Computed values

We ran DFT-LDA on a N_C center (next to 6 Zr) in ordered Hf₀.₆Zr₀.₄C (R3̄m, no. 166) (20% N) and found that its DOS near EF (about ±0.4 eV) is 0.168 states/eV per atom.

We ran DFT (PBE) on HfZrN2 (Pm) and found that its DOS near EF (about ±0.4 eV) is 0.307 states/eV per atom.

We ran rev-vdW-DF2 on a Se_N center (site 2 of 4) in SbBN₂ (P3m1, no. 156) (6.25% Se) and found that its DOS near EF (about ±0.4 eV) is 0.197 states/eV per atom.

We ran LAK on an In_Mo center (site 2 of 2) in TiMoN₂ (P3m1, no. 156) (1 in 8) and found that its DOS near EF (about ±0.4 eV) is 0.504 states/eV per atom.